According to MS-B86bl, a (001) film of Fe4Co3 (about 10 Å thick ({100} on the underlying cubic axes), with Ru for the outermost Fe) has a DOS within ~0.2 eV of E<sub>F</sub> of 0.868 states/eV per atom, a spin polarization around the Fermi energy of 4.39 % and a maximum site-projected spin moment of 2.916 μ_B.

At the DFT (r2SCAN) level, a (110) film of Sc2RuSn (about 9 Å thick (on the ordered crystal's own axes), with Fe for the outermost Ru) shows a DOS within ~0.2 eV of E<sub>F</sub> of 0.703 states/eV per atom, a spin polarization around the Fermi energy of -8.04 % and a maximum site-projected spin moment of 2.403 μ_B.